{"formula": "Ir6SnGe", "sg": "P42/mcm", "xc": "MS1", "DOS within ~0.4 eV of EF [states/eV per atom]": 0.654}